Simulation summary

Within PBEsol, LiMgSn (F-43m, cubic) (ε = +3% along [111], all other strain components zero) is found to have a calculated energy gap of 0.00 eV.
Al2In4N5P (P3m1, trigonal) was studied in LDA, where its calculated energy gap equals 0.00 eV.